{"compound": "IrMoO5(010) surface", "space_group": "#38", "system": "3.9 Å film", "method": "r2SCAN", "vacuum work function [eV]": 5.78}
{"compound": "YAlSi(100) surface", "space_group": "#63", "system": "6.0 Å film", "method": "PBEsol", "electronic DOS in a window of about ±0.2 eV centered on the Fermi energy [states/eV per atom]": 0.464}
{"compound": "CSi3(11-20) surface", "space_group": "#160", "system": "5.1 Å film", "method": "PBE", "specific surface energy [J/m2]": 1.02}
{"compound": "BiSbS3", "space_group": "R3m", "system": "sheet, 1 layer", "method": "PBE+D3(BJ)", "remark": "doubtful", "CBM depth below vacuum [eV]": 5.17}
{"compound": "RuSeTe(100) surface", "space_group": "#31", "system": "9.9 Å film", "method": "RPBE", "CBM depth below vacuum [eV]": 4.54}
{"compound": "antifluorite Li2S", "space_group": "#225", "system": "Cl_{S}, 12.5% Cl", "method": "r2SCAN", "a-axis lattice constant [Å]": 5.710, "mean distance between the dopant and its 8 nearest neighbours [Å]": 2.629, "volume change per atom [%]": 1.023}
{"compound": "BaAg2GeSe4", "space_group": "#23", "method": "PBEsol", "modulus of rigidity (Hill average) [GPa]": 14.34, "Hill-averaged Young's modulus [GPa]": 38.32, "isotropic Poisson ratio (VRH)": 0.337, "longitudinal wave velocity of the polycrystalline aggregate [km s⁻¹]": 3.126, "transverse sound velocity vt of the polycrystalline aggregate [km s⁻¹]": 1.552, "Debye temperature ΘD from the average sound velocity [K]": 175.3}
{"compound": "Ge2N2O(110) surface", "space_group": "#36", "system": "4.9 Å film", "method": "r2SCAN", "mean NN distance [Å]": 1.755, "vertical distance between the film's topmost and bottommost nuclei [Å]": 3.277, "shortest interatomic distance [Å]": 1.729}
{"compound": "V2CO2", "space_group": "#119", "system": "freestanding sheet, 3 layers", "method": "PBE+D3(BJ)", "cleavage energy Ecl [J/m2]": 0.47}
{"compound": "IrNi2Au(110) surface", "space_group": "#47", "system": "6.5 Å film", "method": "MACE-MPA-0 (machine-learned potential)", "specific surface energy [J/m2]": 1.49}
{"compound": "ordered W0.5Mo0.5S0.5Te1.5", "space_group": "#156", "system": "W_{Te}^{0} (site 2 of 3), 24-atom cell, from the pure elements", "method": "rev-vdW-DF2", "formation energy [eV]": 4.81}
{"compound": "TiW2CN2", "space_group": "#187", "system": "N_{C}^{0}, 24-atom cell", "method": "r2SCAN", "electronic DOS in a window of about ±0.4 eV centered on the Fermi energy [states/eV per atom]": 0.176}
{"compound": "HfZrSe4", "space_group": "C2/m", "system": "sheet, 2 layers", "method": "LDA", "ionization energy [eV]": 5.68}
{"compound": "ordered Ga0.8Al0.2As0.8Sb0.2(010) surface", "space_group": "#8", "system": "6.1 Å film", "method": "PET-OMAD-S (machine-learned potential)", "specific surface energy [J/m2]": 0.64}
{"compound": "ordered InSe0.5S0.5", "system": "v_{S}^{0} in a sheet, 36-atom cell", "method": "PBEsol", "remark": "doubtful", "ionization energy [eV]": 5.75}
{"compound": "TiNbO4", "space_group": "#119", "method": "MACE-MPA-0 (machine-learned potential)", "cell volume per atom [Å³/atom]": 12.5}
{"compound": "w-AlN", "method": "HSE06", "calculated max. energy gap near EF [eV]": 5.554, "calculated occupied-unoccupied gap [eV]": 5.554, "measured": "band gap 6.2 eV (2H, 300 K)"}
{"compound": "FeCo2Ni", "space_group": "I-4m2", "system": "(100) surface, 7.0 Å film", "method": "PBEsol", "electronic DOS in a window of about ±0.2 eV centered on the Fermi energy [states/eV per atom]": 1.125, "spin polarization near the Fermi level [%]": -65.89, "highest spin magnetic moment among all atomic sites [μ_B]": 2.896}
{"compound": "CsSbO2", "space_group": "C2/c", "system": "(001) surface, 4.7 Å film", "method": "LAK", "ionization energy [eV]": 4.56}
{"compound": "alpha-Sn", "space_group": "#227", "system": "v_{Sn}^{0}, 32-atom cell", "method": "PBEsol", "electronic DOS in a window of about ±0.4 eV centered on the Fermi energy [states/eV per atom]": 0.350}
{"compound": "SrTaNb2O6", "space_group": "#38", "system": "H_{O} (next to 2 Nb), 1 in 18", "method": "LDA", "a-axis lattice constant [Å]": 2.894, "lattice parameter b [Å]": 11.63, "lattice constant c [Å]": 7.251, "mean distance between the dopant and its 2 nearest neighbours [Å]": 2.051, "volume change per atom [%]": -0.256}
{"compound": "ordered Mg0.25Cd0.5Zn0.125Hg0.125Te", "space_group": "#44", "method": "PBE+D3(BJ)", "directionally averaged hole effective mass (harmonic mean) [mₑ]": 0.150}
{"compound": "WSTe", "space_group": "#164", "system": "freestanding sheet, 2 layers", "method": "PBE+D3(BJ)", "CBM depth below vacuum [eV]": 3.10}
{"compound": "V2Al5", "space_group": "P4/mbm", "system": "(100) surface, 13.4 Å film", "method": "PBE", "vacuum work function [eV]": 4.16}
{"compound": "wurtzite AlP(11-20) surface", "space_group": "#186", "system": "15.5 Å film", "method": "LDA", "CBM depth below vacuum [eV]": 3.84}
{"compound": "Li2TaNbO6", "space_group": "Amm2", "method": "HSE06@PBE", "calculated max. energy gap near EF [eV]": 5.350, "calculated occupied-unoccupied gap [eV]": 5.350}
{"compound": "fcc Ca", "space_group": "#225", "method": "r2SCAN", "electronic DOS in a window of about ±0.2 eV centered on the Fermi energy [states/eV per atom]": 1.172, "average Fermi velocity [10⁵ m/s]": 4.312}
{"compound": "SrHfBiSb5", "space_group": "P4/mmm", "method": "PBEsol", "cell volume per atom [Å³/atom]": 26.7}
{"compound": "MgAlB4", "space_group": "Immm", "system": "(100) surface, 6.1 Å film", "method": "r2SCAN", "specific surface energy [J/m2]": 2.65}
{"compound": "TiTaSi2", "space_group": "P-6m2", "method": "r2SCAN", "electronic DOS in a window of about ±0.4 eV centered on the Fermi energy [states/eV per atom]": 0.460}
{"compound": "MgSbSe3", "space_group": "#148", "system": "freestanding sheet, 2 layers", "method": "PBE+D3", "CBM depth below vacuum [eV]": 5.00}
{"compound": "Cd2ZnS3", "space_group": "#5", "method": "PBE", "calculated energy gap [eV]": 1.61}